Relaxed structures from a DFT study of the etch step *Ga + *AsH2 + HBr(g) → *Ga-Br + AsH3(g) (HBr turning AsH2 into AsH3; once the site has reacted with 1 HBr) on GaAs(110), with one OH on each top Ga and one H on each top As

They can include metastable forms and reference structures, such as a clean host or a free molecule. Learned potentials proposed many of the starting structures, and made any amorphous part.

A slab (As30BrGa30H25O12), relaxed in r2SCAN+rVV10 with the first 42 atoms held:
98
Lattice="11.9803 0 0 0 11.2952 0 0 0 27.5" pbc="T T F"
H 0.693 4.458 6.005
H 4.683 4.457 6.003
H 8.671 4.458 6
H 0.688 10.106 6.002
H 4.677 10.106 6
H 8.676 10.107 6.001
O 3.862 4.509 6.504
O 7.853 4.507 6.505
O 11.853 4.505 6.507
O 3.858 10.156 6.504
O 7.857 10.155 6.505
O 11.848 10.156 6.504
H 2.028 2.266 6.864
H 6.022 2.264 6.863
H 10.014 2.266 6.864
H 2.027 7.912 6.863
H 6.022 7.912 6.863
H 10.016 7.911 6.863
Ga 0.007 5.607 7.942
Ga 4 5.609 7.94
Ga 7.993 5.608 7.94
Ga 0.006 11.257 7.94
Ga 3.999 11.257 7.94
Ga 7.994 11.256 7.94
As 2.003 1.36 8.065
As 5.997 1.359 8.065
As 9.991 1.36 8.066
As 2.004 7.007 8.065
As 5.997 7.007 8.065
As 9.991 7.006 8.065
Ga 1.995 2.848 10.015
Ga 5.989 2.847 10.014
Ga 9.982 2.848 10.015
As 0 4.254 9.992
As 3.993 4.253 9.988
As 7.986 4.253 9.988
Ga 1.995 8.495 10.015
Ga 5.989 8.495 10.014
Ga 9.983 8.493 10.014
As -0.001 9.901 9.988
As 3.993 9.901 9.988
As 7.987 9.9 9.988
Ga 0.005 0.004 11.989
Ga 7.976 0.016 11.987
As 2.026 1.379 11.977
As 5.959 1.39 11.978
As 9.983 1.41 11.992
Ga 0.011 5.656 11.997
Ga 3.994 5.681 11.961
Ga 7.975 5.669 11.983
As 1.999 7.087 12.011
As 5.983 7.09 12.002
As 9.986 7.063 11.992
Ga 3.994 11.183 12.076
Ga 2.043 2.871 13.887
Ga 5.976 2.87 13.904
Ga 9.972 2.846 13.961
As 0.006 4.234 13.998
As 4.008 4.288 13.968
As 7.985 4.259 13.98
Ga 9.962 8.5 13.963
Ga 2.143 8.558 13.981
Ga 5.844 8.573 13.956
As 0.026 9.85 13.972
As 7.941 9.866 13.96
As 3.987 10.104 14.247
Ga 0.037 0.141 15.79
As 9.905 1.321 15.909
As 2.008 6.981 15.902
As 5.967 7.037 15.885
As 9.962 7.001 15.898
As 6.139 1.543 15.988
Ga 7.94 5.621 16.019
Ga 11.973 5.614 16.03
Ga 7.934 11.149 16.004
As 1.921 1.647 16.051
Ga 4.015 5.593 16.053
H 4.814 1 16.428
H 1.186 2.673 16.892
H 9.971 2.207 17.125
H 6.422 2.535 17.08
H 2.062 7.834 17.144
H 5.988 7.904 17.114
H 9.932 7.901 17.108
O 7.921 9.981 17.392
O 0.598 10.554 17.443
O 4.261 4.492 17.471
O 8.042 4.513 17.459
O 0.044 4.562 17.511
H 0.458 9.61 17.578
O 3.462 9.871 17.627
Ga 2.366 11.28 17.822
H 3.448 4.232 17.917
H 11.168 4.502 17.949
H 7.279 4.618 18.037
H 8.011 10.41 18.248
H 4.149 9.869 18.301
Br 2.454 1.034 19.866

A slab (As30BrGa30H25O12), relaxed in r2SCAN+rVV10 with the first 42 atoms held:
98
Lattice="11.9803 0 0 0 11.2952 0 0 0 27.5" pbc="T T F"
H 0.693 4.458 6.005
H 4.683 4.457 6.003
H 8.671 4.458 6
H 0.688 10.106 6.002
H 4.677 10.106 6
H 8.676 10.107 6.001
O 3.862 4.509 6.504
O 7.853 4.507 6.505
O 11.853 4.505 6.507
O 3.858 10.156 6.504
O 7.857 10.155 6.505
O 11.848 10.156 6.504
H 2.028 2.266 6.864
H 6.022 2.264 6.863
H 10.014 2.266 6.864
H 2.027 7.912 6.863
H 6.022 7.912 6.863
H 10.016 7.911 6.863
Ga 0.007 5.607 7.942
Ga 4 5.609 7.94
Ga 7.993 5.608 7.94
Ga 0.006 11.257 7.94
Ga 3.999 11.257 7.94
Ga 7.994 11.256 7.94
As 2.003 1.36 8.065
As 5.997 1.359 8.065
As 9.991 1.36 8.066
As 2.004 7.007 8.065
As 5.997 7.007 8.065
As 9.991 7.006 8.065
Ga 1.995 2.848 10.015
Ga 5.989 2.847 10.014
Ga 9.982 2.848 10.015
As 0 4.254 9.992
As 3.993 4.253 9.988
As 7.986 4.253 9.988
Ga 1.995 8.495 10.015
Ga 5.989 8.495 10.014
Ga 9.983 8.493 10.014
As -0.001 9.901 9.988
As 3.993 9.901 9.988
As 7.987 9.9 9.988
Ga 0.003 0.009 11.983
Ga 7.974 0.013 11.99
As 2.028 1.378 11.976
As 5.96 1.39 11.979
As 9.982 1.412 11.993
Ga 0.011 5.655 12.002
Ga 3.996 5.683 11.957
Ga 7.974 5.669 11.981
As 2 7.087 12.009
As 5.983 7.092 12.006
As 9.985 7.062 11.991
Ga 3.998 11.181 12.079
Ga 2.044 2.867 13.887
Ga 5.981 2.871 13.904
Ga 9.974 2.846 13.965
As 0.01 4.234 14.008
As 4.009 4.284 13.956
As 7.988 4.262 13.978
Ga 9.955 8.504 13.957
Ga 2.137 8.57 13.968
Ga 5.839 8.56 13.975
As 0.02 9.85 13.955
As 7.933 9.866 13.969
As 3.988 10.105 14.253
Ga 0.05 0.133 15.772
As 9.921 1.318 15.909
As 2.02 7 15.886
As 5.98 7.008 15.907
As 9.984 7.011 15.892
As 1.94 1.628 16.046
As 6.164 1.574 16.006
Ga 0.015 5.621 16.038
Ga 4.006 5.582 16.033
Ga 7.981 5.618 16.024
Ga 7.94 11.155 16.012
H 4.839 1.085 16.508
H 1.192 2.645 16.877
H 10.026 2.204 17.122
H 6.528 2.587 17.059
H 2.093 7.848 17.131
H 5.995 7.879 17.134
H 9.949 7.911 17.101
O 3.856 4.4 17.402
O 7.917 9.986 17.397
O 0.604 10.53 17.421
O 7.954 4.513 17.469
O 11.786 4.598 17.528
H 0.462 9.585 17.549
O 3.478 9.872 17.647
Ga 2.359 11.265 17.83
H 8.803 4.507 17.924
H 4.569 4.468 18.044
H 0.607 4.54 18.059
H 4.154 9.88 18.331
H 8.012 10.411 18.255
Br 2.379 0.994 19.887

A slab (As30BrGa30H25O12), relaxed in r2SCAN+rVV10 with the first 42 atoms held:
98
Lattice="11.9803 0 0 0 11.2952 0 0 0 27.5" pbc="T T F"
H 0.693 4.458 6.005
H 4.683 4.457 6.003
H 8.671 4.458 6
H 0.688 10.106 6.002
H 4.677 10.106 6
H 8.676 10.107 6.001
O 3.862 4.509 6.504
O 7.853 4.507 6.505
O 11.853 4.505 6.507
O 3.858 10.156 6.504
O 7.857 10.155 6.505
O 11.848 10.156 6.504
H 2.028 2.266 6.864
H 6.022 2.264 6.863
H 10.014 2.266 6.864
H 2.027 7.912 6.863
H 6.022 7.912 6.863
H 10.016 7.911 6.863
Ga 0.007 5.607 7.942
Ga 4 5.609 7.94
Ga 7.993 5.608 7.94
Ga 0.006 11.257 7.94
Ga 3.999 11.257 7.94
Ga 7.994 11.256 7.94
As 2.003 1.36 8.065
As 5.997 1.359 8.065
As 9.991 1.36 8.066
As 2.004 7.007 8.065
As 5.997 7.007 8.065
As 9.991 7.006 8.065
Ga 1.995 2.848 10.015
Ga 5.989 2.847 10.014
Ga 9.982 2.848 10.015
As 0 4.254 9.992
As 3.993 4.253 9.988
As 7.986 4.253 9.988
Ga 1.995 8.495 10.015
Ga 5.989 8.495 10.014
Ga 9.983 8.493 10.014
As -0.001 9.901 9.988
As 3.993 9.901 9.988
As 7.987 9.9 9.988
Ga 0.004 0.006 11.983
Ga 7.976 0.013 11.987
As 2.021 1.386 11.981
As 5.967 1.396 11.985
As 9.984 1.413 11.992
Ga 0.004 5.653 12.001
Ga 3.994 5.68 11.958
Ga 7.98 5.664 11.98
As 1.996 7.079 12.005
As 5.987 7.082 11.999
As 9.983 7.066 11.99
Ga 3.997 11.207 12.069
Ga 2.037 2.872 13.898
Ga 5.983 2.88 13.911
Ga 9.976 2.84 13.971
As 0.004 4.24 14.009
As 4.005 4.285 13.955
As 7.993 4.264 13.98
Ga 2.116 8.542 13.973
Ga 5.867 8.536 13.968
Ga 9.958 8.512 13.955
As 0.022 9.854 13.955
As 7.936 9.875 13.969
As 3.993 10.057 14.214
Ga 0.032 0.13 15.781
As 9.904 1.309 15.915
As 2.022 6.993 15.907
As 5.988 7.001 15.911
As 9.985 7.029 15.891
As 1.909 1.645 16.05
As 6.159 1.602 16.024
Ga 0.002 5.629 16.04
Ga 4.012 5.575 16.034
Ga 7.997 5.621 16.03
Ga 7.905 11.162 16.023
H 4.837 1.141 16.558
H 3.912 10.042 16.716
H 1.122 2.65 16.859
H 10.015 2.2 17.124
H 6.561 2.617 17.059
H 2.051 7.875 17.128
H 5.989 7.884 17.131
H 9.953 7.924 17.103
O 3.933 4.34 17.361
O 7.935 9.998 17.409
O 0.61 10.437 17.374
O 7.996 4.508 17.467
O 11.736 4.568 17.5
O 3.676 10.12 17.654
Ga 2.329 11.279 17.84
H 8.856 4.501 17.903
H 4.518 4.536 18.099
H 0.511 4.561 18.098
H 11.977 10.351 18.114
H 7.391 10.273 18.153
Br 2.005 0.823 19.944

A slab (As29Br2Ga30H23O12), relaxed in r2SCAN+rVV10 with the first 42 atoms held:
96
Lattice="11.9803 0 0 0 11.2952 0 0 0 27.5" pbc="T T F"
H 0.693 4.458 6.005
H 4.683 4.457 6.003
H 8.671 4.458 6
H 0.688 10.106 6.002
H 4.677 10.106 6
H 8.676 10.107 6.001
O 3.862 4.509 6.504
O 7.853 4.507 6.505
O 11.853 4.505 6.507
O 3.858 10.156 6.504
O 7.857 10.155 6.505
O 11.848 10.156 6.504
H 2.028 2.266 6.864
H 6.022 2.264 6.863
H 10.014 2.266 6.864
H 2.027 7.912 6.863
H 6.022 7.912 6.863
H 10.016 7.911 6.863
Ga 0.007 5.607 7.942
Ga 4 5.609 7.94
Ga 7.993 5.608 7.94
Ga 0.006 11.257 7.94
Ga 3.999 11.257 7.94
Ga 7.994 11.256 7.94
As 2.003 1.36 8.065
As 5.997 1.359 8.065
As 9.991 1.36 8.066
As 2.004 7.007 8.065
As 5.997 7.007 8.065
As 9.991 7.006 8.065
Ga 1.995 2.848 10.015
Ga 5.989 2.847 10.014
Ga 9.982 2.848 10.015
As 0 4.254 9.992
As 3.993 4.253 9.988
As 7.986 4.253 9.988
Ga 1.995 8.495 10.015
Ga 5.989 8.495 10.014
Ga 9.983 8.493 10.014
As -0.001 9.901 9.988
As 3.993 9.901 9.988
As 7.987 9.9 9.988
Ga 11.975 0.005 11.991
As 2.016 1.389 11.982
As 5.975 1.377 11.969
As 9.983 1.415 11.999
Ga 11.974 5.647 12.007
Ga 3.996 5.683 11.963
Ga 7.99 5.672 11.975
As 1.987 7.073 11.992
As 5.99 7.082 12.001
As 9.984 7.081 12.009
Ga 7.994 11.293 11.995
Ga 3.99 11.213 12.058
Ga 6.013 2.939 13.811
Ga 2.047 2.873 13.902
Ga 2.098 8.585 13.914
Ga 9.996 2.819 13.996
As 0.012 4.241 14.017
As 4.012 4.297 13.975
As 8.026 4.267 13.975
Ga 5.838 8.526 13.98
Ga 9.957 8.482 14.021
As 7.918 9.863 13.986
As 11.975 9.87 13.977
As 3.978 10.066 14.184
Ga 0.083 0.121 15.837
As 2.002 7.088 15.836
As 5.973 6.985 15.929
As 9.919 1.305 15.974
Br 5.995 1.639 15.964
As 1.92 1.674 16.041
Ga 3.935 5.643 16.046
As 9.991 6.955 15.956
Ga 7.888 11.236 15.986
Ga 0.077 5.619 16.067
Ga 7.976 5.578 16.053
H 4.095 10.176 16.588
H 1.146 2.685 16.86
H 2.052 7.949 17.069
H 5.982 7.869 17.149
H 9.95 2.221 17.17
H 9.955 7.853 17.166
H 7.434 3.759 17.435
O 0.799 10.45 17.381
O 8.086 4.466 17.471
O 0.236 4.57 17.528
O 3.478 4.605 17.463
O 3.932 10.243 17.543
O 7.502 10.355 17.496
H 6.569 10.399 17.745
Ga 2.537 0.044 17.79
H 4.196 4.175 17.936
H 1.138 4.623 17.876
H 0.249 10.272 18.153
Br 2.281 0.857 19.906

A slab (As29Br2Ga30H23O12), relaxed in r2SCAN+rVV10 with the first 42 atoms held:
96
Lattice="11.9803 0 0 0 11.2952 0 0 0 27.5" pbc="T T F"
H 0.693 4.458 6.005
H 4.683 4.457 6.003
H 8.671 4.458 6
H 0.688 10.106 6.002
H 4.677 10.106 6
H 8.676 10.107 6.001
O 3.862 4.509 6.504
O 7.853 4.507 6.505
O 11.853 4.505 6.507
O 3.858 10.156 6.504
O 7.857 10.155 6.505
O 11.848 10.156 6.504
H 2.028 2.266 6.864
H 6.022 2.264 6.863
H 10.014 2.266 6.864
H 2.027 7.912 6.863
H 6.022 7.912 6.863
H 10.016 7.911 6.863
Ga 0.007 5.607 7.942
Ga 4 5.609 7.94
Ga 7.993 5.608 7.94
Ga 0.006 11.257 7.94
Ga 3.999 11.257 7.94
Ga 7.994 11.256 7.94
As 2.003 1.36 8.065
As 5.997 1.359 8.065
As 9.991 1.36 8.066
As 2.004 7.007 8.065
As 5.997 7.007 8.065
As 9.991 7.006 8.065
Ga 1.995 2.848 10.015
Ga 5.989 2.847 10.014
Ga 9.982 2.848 10.015
As 0 4.254 9.992
As 3.993 4.253 9.988
As 7.986 4.253 9.988
Ga 1.995 8.495 10.015
Ga 5.989 8.495 10.014
Ga 9.983 8.493 10.014
As -0.001 9.901 9.988
As 3.993 9.901 9.988
As 7.987 9.9 9.988
Ga 0.004 0.01 11.984
Ga 7.981 0.014 11.98
As 2.029 1.38 11.974
As 5.958 1.374 11.966
As 9.984 1.412 11.997
Ga 0.002 5.649 12.006
Ga 4 5.686 11.958
Ga 7.982 5.672 11.984
As 1.992 7.075 12.002
As 5.986 7.095 12.011
As 9.983 7.074 11.998
Ga 3.985 11.169 12.094
Ga 6.022 2.923 13.818
Ga 2.07 2.876 13.878
Ga 9.991 2.821 13.989
As 0.02 4.225 14.013
As 4.028 4.296 13.967
As 8.026 4.272 13.993
Ga 9.947 8.531 13.962
Ga 2.116 8.554 13.956
Ga 5.821 8.551 13.993
As 0.012 9.861 13.955
As 7.904 9.885 13.962
As 3.959 10.085 14.266
Ga 0.067 0.109 15.805
Br 5.985 1.625 15.943
As 2.008 7.011 15.886
As 5.982 6.988 15.922
As 9.988 7.026 15.882
As 9.915 1.298 15.964
As 1.943 1.632 16.018
Ga 0.014 5.623 16.037
Ga 7.87 11.252 15.962
Ga 3.981 5.597 16.061
Ga 7.999 5.617 16.056
H 1.206 2.632 16.878
H 2.04 7.883 17.113
H 9.982 7.906 17.108
H 9.973 2.197 17.169
H 5.984 7.854 17.153
O 0.777 10.412 17.34
O 3.711 4.511 17.48
O 8.049 4.524 17.493
O 11.764 4.576 17.506
O 7.448 10.368 17.468
H 6.488 10.333 17.576
O 3.861 10.148 17.718
Ga 2.49 0.022 17.775
H 4.52 4.14 17.848
H 8.908 4.554 17.929
H 0.559 4.557 18.078
H 0.22 10.236 18.108
H 4.066 9.898 18.627
Br 2.097 0.883 19.881

A slab (As29Br2Ga30H23O12), relaxed in r2SCAN+rVV10 with the first 42 atoms held:
96
Lattice="11.9803 0 0 0 11.2952 0 0 0 27.5" pbc="T T F"
H 0.693 4.458 6.005
H 4.682 4.457 6.003
H 8.671 4.458 6
H 0.688 10.106 6.002
H 4.677 10.106 6
H 8.676 10.107 6.001
O 3.862 4.509 6.504
O 7.853 4.507 6.505
O 11.853 4.505 6.507
O 3.858 10.156 6.504
O 7.857 10.155 6.505
O 11.848 10.156 6.504
H 2.028 2.266 6.864
H 6.022 2.264 6.863
H 10.014 2.266 6.864
H 2.027 7.912 6.863
H 6.022 7.912 6.863
H 10.016 7.911 6.863
Ga 0.007 5.608 7.942
Ga 4 5.609 7.94
Ga 7.993 5.608 7.94
Ga 0.006 11.257 7.94
Ga 3.999 11.257 7.94
Ga 7.994 11.256 7.94
As 2.003 1.36 8.065
As 5.998 1.359 8.064
As 9.991 1.36 8.066
As 2.004 7.007 8.065
As 5.997 7.007 8.065
As 9.991 7.006 8.065
Ga 1.995 2.848 10.015
Ga 5.989 2.847 10.014
Ga 9.982 2.848 10.015
As 0 4.254 9.992
As 3.993 4.253 9.988
As 7.986 4.253 9.988
Ga 1.995 8.494 10.015
Ga 5.989 8.495 10.014
Ga 9.983 8.494 10.014
As -0.001 9.901 9.988
As 3.993 9.901 9.988
As 7.987 9.9 9.988
Ga 0.008 0.006 11.989
Ga 7.983 0.019 11.973
As 2.022 1.391 11.986
As 5.962 1.378 11.975
As 9.988 1.417 11.995
Ga 0.003 5.652 11.999
Ga 3.997 5.674 11.966
Ga 7.982 5.671 11.981
As 1.993 7.074 12.005
As 5.985 7.083 11.999
As 9.986 7.074 11.995
Ga 3.981 11.192 12.08
Ga 6.019 2.919 13.838
Ga 2.049 2.867 13.914
As 7.914 9.872 13.939
Ga 9.991 2.848 13.972
As 0.016 4.244 14.004
As 4.019 4.283 13.977
As 8.015 4.281 13.994
Ga 2.106 8.529 13.979
Ga 5.842 8.532 13.974
Ga 9.961 8.532 13.957
As 0.021 9.873 13.977
As 3.969 10.049 14.221
Ga 0.039 0.146 15.82
As 9.892 1.332 15.93
As 1.988 6.986 15.917
As 5.959 7.01 15.922
As 9.961 7.046 15.89
Ga 7.888 11.229 15.928
Br 6.002 1.584 15.978
Ga 11.944 5.627 16.041
As 1.904 1.674 16.07
Ga 3.98 5.584 16.065
Ga 7.973 5.641 16.051
H 4.041 10.143 16.724
H 1.134 2.688 16.89
H 9.913 2.226 17.14
H 2.027 7.875 17.132
H 5.971 7.905 17.132
H 9.948 7.933 17.109
O 4.096 4.378 17.407
O 7.586 10.176 17.352
O 0.653 10.456 17.391
O 8.275 4.581 17.49
O 11.896 4.55 17.5
O 3.72 10.124 17.638
Ga 2.398 0.01 17.833
H 7.464 4.235 17.876
H 11.019 4.534 17.901
H 3.393 4.447 18.06
H 7.059 10.575 18.052
H 0.067 10.371 18.152
Br 2.058 0.838 19.941

A slab (As29Br2Ga30H23O12), relaxed in r2SCAN+rVV10 with the first 42 atoms held:
96
Lattice="11.9803 0 0 0 11.2952 0 0 0 27.5" pbc="T T F"
H 0.693 4.458 6.005
H 4.683 4.457 6.003
H 8.671 4.458 6
H 0.688 10.106 6.002
H 4.677 10.106 6
H 8.676 10.107 6.001
O 3.862 4.509 6.504
O 7.853 4.507 6.505
O 11.853 4.505 6.507
O 3.858 10.156 6.504
O 7.857 10.155 6.505
O 11.848 10.156 6.504
H 2.028 2.266 6.864
H 6.022 2.264 6.863
H 10.014 2.266 6.864
H 2.027 7.912 6.863
H 6.022 7.912 6.863
H 10.016 7.911 6.863
Ga 0.007 5.607 7.942
Ga 4 5.609 7.94
Ga 7.993 5.608 7.94
Ga 0.006 11.257 7.94
Ga 3.999 11.257 7.94
Ga 7.994 11.256 7.94
As 2.003 1.36 8.065
As 5.997 1.359 8.065
As 9.991 1.36 8.066
As 2.004 7.007 8.065
As 5.997 7.007 8.065
As 9.991 7.006 8.065
Ga 1.995 2.848 10.015
Ga 5.989 2.847 10.014
Ga 9.982 2.848 10.015
As 0 4.254 9.992
As 3.993 4.253 9.988
As 7.986 4.253 9.988
Ga 1.995 8.495 10.015
Ga 5.989 8.495 10.014
Ga 9.983 8.493 10.014
As -0.001 9.901 9.988
As 3.993 9.901 9.988
As 7.987 9.9 9.988
Ga 0.007 0.009 11.987
Ga 7.984 0.012 11.982
As 2.024 1.392 11.984
As 5.966 1.381 11.971
As 9.985 1.413 11.999
Ga 3.997 5.68 11.962
Ga 7.987 5.667 11.984
Ga 11.975 5.651 12.003
As 1.988 7.069 11.997
As 5.99 7.08 11.999
As 9.981 7.08 11.999
Ga 3.986 11.198 12.073
Ga 6.018 2.928 13.828
Ga 2.054 2.881 13.901
Ga 9.988 2.822 13.992
As 0.009 4.237 14.009
As 4.021 4.295 13.973
As 8.024 4.274 13.997
Ga 2.096 8.533 13.957
Ga 5.846 8.519 13.98
Ga 9.951 8.542 13.962
As 0.017 9.873 13.969
As 7.905 9.886 13.965
As 3.968 10.038 14.204
Ga 0.07 0.126 15.824
As 2.006 7.007 15.898
As 5.986 6.986 15.933
As 9.986 7.044 15.881
As 9.905 1.299 15.961
Br 5.976 1.609 15.951
As 1.917 1.679 16.046
Ga 0 5.631 16.037
Ga 7.863 11.244 15.974
Ga 3.985 5.596 16.07
Ga 8.01 5.621 16.062
H 4.085 10.18 16.625
H 1.145 2.683 16.869
H 2.036 7.889 17.118
H 5.986 7.873 17.149
H 9.979 7.924 17.105
H 9.954 2.202 17.163
O 0.77 10.442 17.37
O 3.711 4.495 17.475
O 8.1 4.515 17.486
O 11.715 4.574 17.493
O 7.504 10.314 17.463
O 3.896 10.241 17.577
Ga 2.5 0.041 17.8
H 6.596 10.418 17.773
H 4.518 4.153 17.872
H 8.972 4.549 17.896
H 0.471 4.586 18.113
H 0.209 10.309 18.144
Br 2.174 0.834 19.918

A slab (As29Br2Ga30H23O12), relaxed in r2SCAN+rVV10 with the first 42 atoms held:
96
Lattice="11.9803 0 0 0 11.2952 0 0 0 27.5" pbc="T T F"
H 0.693 4.458 6.005
H 4.683 4.457 6.003
H 8.671 4.458 6
H 0.688 10.106 6.002
H 4.677 10.106 6
H 8.676 10.107 6.001
O 3.862 4.509 6.504
O 7.853 4.507 6.505
O 11.853 4.505 6.507
O 3.858 10.156 6.504
O 7.857 10.155 6.505
O 11.848 10.156 6.504
H 2.028 2.266 6.864
H 6.022 2.264 6.863
H 10.014 2.266 6.864
H 2.027 7.912 6.863
H 6.022 7.912 6.863
H 10.016 7.911 6.863
Ga 0.007 5.607 7.942
Ga 4 5.609 7.94
Ga 7.993 5.608 7.94
Ga 0.006 11.257 7.94
Ga 3.999 11.257 7.94
Ga 7.994 11.256 7.94
As 2.003 1.36 8.065
As 5.997 1.359 8.065
As 9.991 1.36 8.066
As 2.004 7.007 8.065
As 5.997 7.007 8.065
As 9.991 7.006 8.065
Ga 1.995 2.848 10.015
Ga 5.989 2.847 10.014
Ga 9.982 2.848 10.015
As 0 4.254 9.992
As 3.993 4.253 9.988
As 7.986 4.253 9.988
Ga 1.995 8.495 10.015
Ga 5.989 8.495 10.014
Ga 9.983 8.493 10.014
As -0.001 9.901 9.988
As 3.993 9.901 9.988
As 7.987 9.9 9.988
As 1.996 1.396 11.975
As 5.995 1.36 11.988
As 9.978 1.402 11.985
Ga 4.021 5.692 11.963
Ga 7.961 5.688 11.963
Ga 11.976 5.669 11.965
As 1.998 7.057 11.962
As 5.993 7.139 12.039
As 9.98 7.058 11.977
Ga 3.981 11.266 12.042
Ga 11.972 11.292 11.981
Ga 8.007 11.253 12.057
Ga 2.009 2.901 13.877
Ga 5.983 2.857 13.89
Ga 9.963 2.899 13.898
As 4.01 4.263 13.92
As 7.958 4.26 13.919
As 11.977 4.264 13.932
Ga 1.993 8.487 13.922
Ga 10.003 8.408 14.001
As 11.968 9.879 13.954
Ga 5.973 8.484 14.127
As 3.961 9.9 14.107
As 8.034 9.854 14.132
As 1.99 6.967 15.828
As 1.937 1.535 15.856
As 10.083 1.569 15.911
As 9.993 6.843 15.924
Br 5.98 1.67 15.974
Ga 0.057 5.509 16.039
Ga 3.93 5.538 15.999
Ga 7.985 5.474 16.034
As 5.975 6.888 15.993
Ga 0.025 11.21 16.014
Ga 3.254 10.876 16.285
Ga 8.76 10.9 16.254
O 10.508 10.111 16.826
O 1.479 10.137 16.88
H 1.93 2.405 17.078
H 10.019 2.468 17.115
H 2.057 7.78 17.085
H 5.956 7.748 17.229
H 9.941 7.683 17.167
H 7.495 3.596 17.332
O 8.069 4.362 17.449
O 3.531 4.518 17.446
O 0.237 4.417 17.462
H 4.198 3.853 17.648
H 10.5 9.793 17.736
O 4.121 10.317 17.74
H 5.072 10.481 17.735
H 1.156 4.433 17.762
H 1.51 9.888 17.811
Br 7.551 10.295 18.149
